Computed values

Calculations on Zn2SSe (P-4m2) (-0.75% biaxial strain in the (110) plane) with PBE+D3(BJ) yield a hole mass (harmonic mean over directions) of 0.330 m_e, an energy relative to the unstrained cell of 0.626 meV/atom and a mean in-plane stress, positive in tension of -0.620 GPa.

With PBEsol, we obtain for IrPtSi2 (P21/m) (-1.5% biaxial strain in the (100) plane) a lattice constant a of 5.475 Å, a lattice constant b of 3.497 Å, a lattice constant c of 5.944 Å, a density of 12.94 g/cm³, a mean distance to the nearest neighbour of 2.395 Å and a shortest distance from Ir to its first shell of neighbours of 2.380 Å.

With PBE, we obtain for YCu4Al8 (I4/mmm) (+2% biaxial strain in the (100) plane) a density of states within about 0.4 eV of the Fermi level of 0.288 states/eV per atom and an energy relative to the unstrained cell of 6.928 meV/atom.

Calculations on HfZrTi2Si8 (Cm) (at 4 GPa) with PBE yield a volume of 15.0 Å³ per atom.

With MACE-MPA-0 (machine-learned potential), we obtain for In2CO (P-6m2) a volume of 15.7 Å³ per atom.

As measured, WS2 (P63/mmc) has a band gap of 1.4 eV (indirect, bulk). With HSE06, we obtain for 2H-WS2 (P63/mmc) a theoretical band gap of 1.52 eV.

Calculations on K2CrO3 (Cmce) with PBE+U yield a volume of 18.0 Å³ per atom.

With PBE+D3(BJ), we obtain for HfZrTa2S8 (P2/m) (-3% uniaxial strain along [010]) a density of states within about 0.4 eV of the Fermi level of 0.327 states/eV per atom, an energy relative to the unstrained cell of 9.323 meV/atom and a uniaxial stress, positive in tension of -5.143 GPa.

With B3LYP, we obtain for Cr2OSI2 (Pmm2) (at 1 GPa) a largest spin moment on one atom of 3.071 μB.

Calculations on GePbCSn (R3m) with PBE yield a density of states within about 0.2 eV of the Fermi level of 0.440 states/eV per atom.

When BaMoO3 (Pm-3m) is measured, the density is 7.079 g/cm³ (perovskite type, X-ray cell volume) and a = 4.04 Å (cubic perovskite). With PBEsol, we obtain for cubic perovskite BaMoO3 (Pm-3m) a density of 7.216 g/cm³, a mean distance to the nearest neighbour of 2.174 Å, a lattice constant a of 4.015 Å and a mean distance from the Mo site to its 6 nearest neighbours of 2.008 Å.

With PBEsol, we obtain for Mg2Zn2SeTe3 (Pm) a volume of 29.0 Å³ per atom.

Calculations on HfPtS4 (P2/m) (-1.6% uniaxial strain along [001]) with GW (G0W0 from PBE) (remark: doubtful: the step to a band edge, which was taken from another method's bands, may not hold here) yield a theoretical smallest direct gap of 1.577 eV.

With r²SCAN+rVV10, we obtain for ZnPb3O4 (P4mm) (+0.5% uniaxial strain along [100]) a hole mass (harmonic mean over directions) of 1.530 m_e, an energy relative to the unstrained cell of 0.031 meV/atom and a uniaxial stress, positive in tension of 0.080 GPa.

With PBE, we obtain for ScNbMo2Fe2 (Imm2) (+1% uniaxial strain along [010]) a density of states within about 0.2 eV of the Fermi level of 1.016 states/eV per atom, an energy relative to the unstrained cell of 1.059 meV/atom and a uniaxial stress, positive in tension of 2.505 GPa.

With PBE, we obtain for AlMoCo6 (P-6m2) (+1.6% biaxial strain in the (11-20) plane) a density of states within about 0.2 eV of the Fermi level of 1.143 states/eV per atom, a spin polarisation near the Fermi level of -63.70 %, a largest spin moment on one atom of 1.087 μB, an energy relative to the unstrained cell of 6.327 meV/atom and a mean in-plane stress, positive in tension of 5.670 GPa.